p(2×2) asymmetric-dimer reconstruction of clean Ge(100), surface Ge atom (bonded to 3 Ge, and to Si of the adsorbate; 0.5 Å below the adsorbate-free surface's top heavy atom) beside reacted SiCl4 (split into Cl3Si (on Ge) and Cl (on Ge)), 0.78 nm⁻² coverage by PBEsol ΔSCF on r2SCAN+rVV10 geometries (remark: its lab check passed, but had no case like this; a 3p hole stands in for the 3d one; other products may be lower) → core-level Ge 3d5/2 binding energy (from the vacuum level of the adsorbate-free surface, calibrated to one measured line) 33.93 eV, core-level Ge 3d5/2 binding-energy shift (relative to the substrate's own line) 0.10 eV
dimerized (100) face of Si0.5Ge0.5, each dimer carrying OH on its silicon atom and H on its germanium atom, with the OH groups zigzagging from side to side along the row, surface Ge atom (bonded to H, 2 Ge and Si; 1.5 Å below the surface's top heavy atom) by HSE06 ΔSCF on r2SCAN+rVV10 geometries (remark: one random arrangement of the alloy; a 3p hole stands in for the 3d one) → core-level Ge 3d5/2 binding energy (from the vacuum level, calibrated to one measured line) 33.59 eV, core-level Ge 3d5/2 binding-energy shift (relative to the substrate's own line) 0.17 eV